First-principles data

When the Zr-Ag-Al compound ZrAgAl (P-6m2) (uniaxial strain ε = +0.75% along [0001]) is calculated with BLYP, the N(E) within ~0.2 eV of EF is 0.734 states/eV per atom, the mean carrier speed at the Fermi energy is 3.337 10⁵ m/s, the strain energy is 0.249 meV per atom and the uniaxial stress (tension positive) is 0.583 GPa.
When magnesium manganese mercury telluride (Mg2MnHgTe4) (P3m1) (lattice fixed to that of Mg2CdHgTe4) is calculated with DFT-PBEsol (remark: without LO-TO splitting), the ω_max(Γ) is 257 cm^-1.
When zinc-blende ZnS (F-43m) is calculated with DFT (LDA), the computed direct band gap is 1.895 eV. When ZnS (F-43m) is measured, the band gap is 3.68 eV (zincblende, 300 K).
When Pb3HgS2Te2 (Cm) is calculated with DFT-r2SCAN, the cell volume per atom is 33.9 A^3/atom.